Q: What does DFT-r2SCAN give for NaAlTe2 (space group I4/mcm)?
A: The optical dielectric constant calculated with r2SCAN is 6.62.

Q: What does DFT-r2SCAN give for InAl3(BO3)4 (space group R32)?
A: The optical dielectric constant calculated with r2SCAN is 3.18.